LDA gives the (1 1 0) surface plane of YHOSe (space group P2₁/m) (film thickness 12.5 Å) (remark: doubtful: it includes the strain energy of another functional's geometry) a surface energy σ of 1.0 J m-2.
rVV10 gives a freestanding sheet of ZrReSe₄ (space group C2/m) (1 layer thick) an enthalpy of formation of -0.6 eV per atom.
HSE06 predicts that the (101̄1) surface plane of HfAuN (space group R3̄m) (film thickness 12.1 Å) (remark: doubtful: the cells may differ in a second way, such as a distortion that only some of them made, so their differences needn't come from the stated change) has an IP of 4.8 eV.
PET-OMat-S (machine-learned potential) gives Zr₃Ru₂NiGa₃ (space group P6̄2m) a lowest q = 0 optical phonon frequency ν_opt (minus sign if imaginary) of 97.18 cm-1.
PBEsol gives Ti2Pt2GaSb (space group I-42d) a bulk modulus K of 153 GPa.
PBEsol+SOC gives the (1 0 0) surface plane of uranium dibismuthide (space group P4/nmm) (film thickness 4.4 Å) (remark: not the ground state) a D(E) averaged from about 0.2 eV below to about 0.2 eV above EF of 2.317 states/eV per atom, a highest spin moment of any atom of 1.689 μB and a magnitude of the largest atomic orbital magnetic moment of 3.082 μB.
PBEsol+D3(BJ) gives Cu3AsS4 (space group P-43m) a D(E) averaged from about 0.4 eV below to about 0.4 eV above EF of 0.382 states/eV per atom.
r2SCAN gives ScMnNi₃Cu₃ (space group R3) a magnetization M of 0.6 Bohr magnetons per atom.
r2SCAN-L gives RhSe₂O₈ (space group C2/m) a magnetization M of 0.1 Bohr magnetons per atom.
PBEsol gives ordered InP₀.₅Sb₀.₅ (space group Amm2) an enthalpy of formation of 0.0 eV per atom.
HSE06 gives HfNbPd (space group P4/nmm) (remark: doubtful: it includes the strain energy of another functional's geometry) an enthalpy of formation of -0.5 eV per atom.
PBEsol predicts that a neutral Mg vacancy in Cs2MgI4 (space group I4/mmm) (35-atom cell) (remark: doubtful: the moment doesn't fit the electron count, so bands are partly filled on this k-mesh) has a total magnetic moment per cell of 1.495 μB and a highest spin moment of any atom of 0.266 μB.